Calculated properties

crystal	symmetry	system	theory	remark	result
Si0.5Ge0.5(100)-(2×1), with one H on each dimer atom, then modified (added HCl: 1.6 per nm²)	-	recoil ejection of H from the surface, kick along the outward normal to the H atom, which has 1 H-Ge bond to the surface and lies 0.49 Å below the highest atom, 1.22 nm² cell at 0 K	r2SCAN molecular dynamics	not checked against measurements; from the kinematics of one elastic head-on hit from behind, so not a sputtering threshold	incident He ion energy Ei at which T_max reaches the recoil threshold 5.03 eV; incident Ne ion energy Ei at which T_max reaches the recoil threshold 17.8 eV; incident Ar ion energy Ei at which T_max reaches the recoil threshold 33.7 eV; incident Kr ion energy Ei at which T_max reaches the recoil threshold 68.8 eV; incident Xe ion energy Ei at which T_max reaches the recoil threshold 107 eV; electron energy Ee required to produce the threshold recoil in a head-on elastic collision 1.48 keV
(-111) crystal plane of beta-phase ZrF4, as a surface	-	reaction ZrI2* + 2 F* → Zr vacancy + ZrF2I2(g) at a top Zr atom (originally bonded to 6 F), 1.80 nm² slab cell	ωB97M-V//r2SCAN+rVV10	not checked against measurements	energy cost of releasing the etch product from the surface into the gas phase 2.13 eV
zincblende SZn	-	antisite S on the Zn sublattice (SZn), charge 0, atom: S with 3 S at 2.23 to 2.57 Å, part of the defect	r2SCAN	-	net Bader charge on S in the ground state 0.10 e; Bader charge difference Δq of S (defective minus pristine crystal) 1.04 e
hydrogen-terminated silicon (111) surface (one H per topmost atom) after replacing 7.8 hydrogen atoms per square nanometer with iodine	-	recoil ejection of SiI from the surface, kick along the outward normal to the group SiI as a whole, which has 3 Si-Si bonds to the surface and whose Si lies 2.45 Å below the highest atom, 1.15 nm² cell at 0 K, one trajectory after a recoil of 29.07 eV, the departing fragment being the kicked atoms with any ligands that hung on them, less any that have broken away	r2SCAN molecular dynamics	-	kinetic energy associated with the fragment's normal velocity at 64.35 fs 21.21 eV; kinetic energy associated with the fragment's normal velocity at 74.16 fs 20.68 eV; kinetic energy associated with the fragment's normal velocity at 121.66 fs 1.64 eV; kinetic energy associated with the fragment's normal velocity at 137.27 fs 1.64 eV
SiO2/Si3N4 interface	-	Si atom (bonded to 3 N at 1.75 to 1.79 Å and 1 Si at 2.42 Å; 1.5 Å from the defect's centre; 0.5 Å into the amorphous Si3N4 from the interface) at an O vacancy (charge -1; spin moment 1 μB; 0.3 Å into the amorphous Si3N4 from the interface) in a stack	HSE06 ΔSCF	atoms' shifts narrowly missed their lab check; one small model of the interface; the mean of any spin-split line; the carrier is trapped on other atoms nearby; the frozen core made Si's shifts 12% too large in test molecules	core-level shift (CLS) of Si 2p from its mean binding energy inside the pristine (defect-free) amorphous Si3N4 -0.48 eV
Si nitride Si-N bond cleavage by HF2⁻ (SiF3-N(SiH3)2 cluster, aqueous phase)	-	etchant 1 mol dm⁻³, 1 additional explicit solvent water, associative mechanism	ωB97M-V/SMD//B3LYP-D4	this method missed its lab check; the change with temperature is unreliable; with so few waters the barrier may be far off; ωB97M-V's Si-N barriers are far below those from measured etch rates	Gibbs energy of activation at 80 °C taken as the largest increase from the reactants or any preceding minimum 46.9 kJ/mol; log10 of the reaction rate per bond in 1/s from the Eyring equation at 80 °C with 1 M etchant 5.9
polar orthorhombic (Pca21) HfO2 with Mg on 6.25% of the cation sites and compensating vacancies on 3.12% of the O sites	-	(111) film at -2% biaxial strain, one quasi-random Hf30Mg2O62 cell, lowest unconstrained path found for polarization reversal in 32 formula units	r2SCAN+rVV10	-	volume per cation at the transition state 32.82 Å^3; computed electronic band gap (at the transition state) 4.80 eV
zinc-blende GaP	F-43m	O on P's site next to O on P's site, charge -2, atom: O with 3 Ga at 1.88 to 2.01 Å, part of the defect	HSE06 ΔSCF on r2SCAN geometries	such values missed their lab check; one k-point can split like atoms by about 0.3 eV	O 1s BE shift referenced to the oxygen-on-phosphorus defect with charge +1 -2.13 eV
InAs(110) surface without adsorbates	-	reaction P2(g) → P2* (adsorption of a growth species), in-plane supercell area 1.57 nm²	HSE06-D3(BJ)//r2SCAN+rVV10	not checked against measurements	adsorption energy E_ads (negative if bound) -1.13 eV
amorphous phase of Zr2Al2O7	-	one H2 molecule, at one cell's bottleneck, in a ring of 3 Al, 2 Zr and 5 O atoms, centred 1.17 Å from the nearest atom of the undisturbed glass, closest contact H to O 1.74 Å	PBE0-D3(BJ) on r2SCAN+rVV10 geometries	not checked against measurements; a learned potential made the glass; bonds of the glass change; for the intact gas, which may also react with the glass; a lower path may be missing	permeation activation energy EP (maximum along the most favorable pathway through the glass, measured from the free gas) 1.95 eV; diffusion activation energy ED (maximum along the most favourable pathway through the glass, measured from the most stable site) 1.90 eV
indium gallium oxide (amorphous, 1 In per 2 Ga)	-	O atom (bonded to 1 In and 3 Ga; 3.88 Å from the defect) at an O vacancy (charge +2; the missing O was bonded to 2 In and 2 Ga; nearest metals In at 2.0 Å, Ga at 2.3 Å, Ga at 2.4 Å, In at 2.5 Å and In at 3.5 Å)	r2SCAN	such values missed their lab check; a learned potential made the glass	oxygen-17 quadrupolar coupling C_Q 2.92 MHz; ηQ 0.63
amorphous HfO2 with 6.7 F per nm²	-	F atom (bonded to Cl; F-Cl 1.70 Å) of intact adsorbed ClF3, coverage 0.84 per nm²	r2SCAN ΔSCF on r2SCAN+rVV10 geometries	its lab check passed, but had no case like this; one small patch, and a learned potential made the glass; the surface is metastable, as it has a lower form; partly dissociated, with a bond stretched by over 18%; at best metastable, as a reacted form is lower; less sure, as electrons probably drifted into a level that the hole pulls down	F 1s binding energy (referenced to the vacuum level of the adsorbate-free surface, calibrated to one measured line) 690.45 eV
SiF4 on the fluorinated (111) surface of bixbyite In2O3 carrying 3.4 bridging F atoms per nm²	-	undissociated, 0.56 molecules/nm²	r2SCAN+rVV10	a bond of the surface opens	Q_Bader(adsorbate), net 0.01 e; VL shift upon adsorption 0.72 eV
hydroxylated α-cristobalite SiO2(101) (single silanols, 4.9 OH/nm²)	-	V atom (in C6H18N3V; bonded to 3 N, and to O of the surface) of the adsorbed product of the step O-H* + V(NMe2)4 → O-V(NMe2)3* + HNMe2, surface coverage 0.61 nm⁻²	HSE06 ΔSCF on r2SCAN+rVV10 geometries	its lab check passed, but had no case like this; its calibration, in a metal, may not carry over; the product may have lower forms; about the mean of a spin-split line; less sure for a transition metal in a compound	V 2p3/2 binding energy (referenced to the vacuum level of the adsorbate-free surface, calibrated to one measured line) 519.78 eV
indium on the hafnium site near the interface of a-HfO2 on a-InGaZn4O7	-	6-coordinated site (all O) in amorphous HfO2, 1.1 Å away from interface 2	TASK	one site in one model; a metastable level in HSE06; involves a charge at which the stack's own anions bond to each other; the same calculation in HSE06 missed its lab check	Et − Ev (+1/0), a-InGaZn4O7 0.55 eV
the aqueous cleavage of the Si-N bond of Si(NH2)(OH)2-NHSiH3 (a cluster model of silicon nitride) by F⁻ with NH4⁺	-	3 further explicit waters, etchant at 1 mol/L, its parts already together, associative path	r2SCAN-D4/SMD//B3LYP-D4	this method missed its lab check; probably overstates the barrier, as another protonated group would leave first; ωB97M-V's Si-N barriers are far below those from measured etch rates	overall free-energy barrier ΔG‡ (25 °C, largest climb from the reactants or any earlier minimum, even an off-pathway one) 51.7 kJ/mol; log10 of the per-bond transition state theory rate in s⁻¹ at 25 °C with 1 M preformed etchant complex 3.7
CH3OH* dissociation into CH3* and OH* on Mo(110) with 3.6 preadsorbed PF3 per nm²	-	slab cell with a surface area of 1.12 nm²	harmonic transition-state theory on r2SCAN+rVV10//rev-vdW-DF2	the same calculation in rev-vdW-DF2 missed its lab check on clean surfaces' barriers; any barrier to entering the layer is left out	log10 of the reactive sticking coefficient at 300 °C, neglecting site blocking by the layer -1.3
bare bixbyite Y2O3(111)	-	top Y atom (originally bonded to 5 O) carrying 3 Cl and 1 en (the surface has 3 H on its O atoms; en = ethylenediamine), 1.94 nm² cell	r2SCAN+rVV10	a state may be metastable	Bader charge q of the yttrium atom 2.20 e; total net charge on the ligands (Bader) -2.37 e; distance the Y atom is displaced outwards 0.98 Å; shortest Y–surface bond length 2.18 Å; number of surface atoms still bonded to the Y atom 3
4H-SiC/SiO2 heterostructure formed on the polar faces	-	C atom (bonded to 4 Si at 1.90 to 2.03 Å; 1.2 Å from the defect's centre; 0.5 Å into the 4H-SiC from the interface at the C face (000-1) of 4H-SiC) at an O vacancy (charge 0; 0.7 Å into the amorphous SiO2 from the interface at the C face (000-1) of 4H-SiC) in a stack	PBEsol ΔSCF on HSE06 geometries	atoms' shifts narrowly missed their lab check; one small model of the interface	C 1s core-level shift (CLS) referenced to the same atom in the defect-free cell -1.09 eV; initial-state C 1s binding energy shift relative to the same atom in the defect-free structure -0.80 eV; core-hole screening contribution to the C 1s shift with respect to the same atom in the absence of the defect -0.29 eV
gallium zinc oxide (amorphous, 5 Ga per 1 Zn)	-	O atom (bonded to 2 Ga and 1 Zn; 3.06 Å from the defect) at an O vacancy (charge +2; the missing O was bonded to 2 Ga and 1 Zn; nearest metals Ga at 2.1 Å, Ga at 2.5 Å, Zn at 2.6 Å, Ga at 2.9 Å and Ga at 3.3 Å)	HSE06 on r2SCAN geometries	such values missed their lab check; a learned potential made the glass; includes a lasting rearrangement of the glass	oxygen-17 quadrupolar coupling C_Q 6.56 MHz
gas-phase protolysis PtH2(CH3)Cp + H2 → PtH3Cp + CH4	-	-	PBE0-D3(BJ) on a saddle from the learned potential OrbMol-v2	not checked against measurements; DFT didn't confirm this saddle	saddle-point electronic energy on the singlet PES relative to the reactant asymptote 323.6 kJ/mol
amorphous 1:2:1 indium-gallium-zinc oxide	-	Ga atom (bonded to 5 O; to 4 O without the defect; 2.34 Å from the defect) at interstitial H (charge -1; as a hydroxyl; nearest metals Ga at 2.3 Å, Ga at 2.3 Å, Zn at 2.8 Å, Zn at 3.0 Å and In at 3.0 Å)	LAK on r2SCAN geometries	such values missed their lab check; a learned potential made the glass; metals trap two of the electrons, and in HSE06 such forms are almost never as stable as charge +1; includes a lasting rearrangement of the glass	⁷¹Ga quadrupole coupling constant (C_Q) 17.3 MHz
hydroxylated m-ZrO2(-111), 2.3 terminal OH, 2.3 bridging OH and 2.3 H2O nm⁻²	-	etch step HBr(g) → Br (on 1 Zr) + H (on 1 O) (HBr splitting its H-Br bond, starting over Zr and O), A_cell = 1.33 nm²	HSE06-D3(BJ)//r2SCAN+rVV10	not checked against measurements	activation energy Ea with respect to the adsorbed reactant state 0.08 eV; transition state energy ETS referenced to the free reactants -0.39 eV; reverse barrier 1.45 eV; overall activation barrier ΔE‡ (largest uphill difference between any state and a subsequent one) 0.08 eV
wurtzite AlN	P63mc	Ca on Al's site next to a vacancy of Al, net spin 2 μB at charge -2 and 1 μB at charge -3, in a metastable form at charge -2	DD-r2SCAN	the pair isn't bound at some charges	ε(2−/3−) − Ev 3.18 eV; Ec − ε(2−/3−) 3.47 eV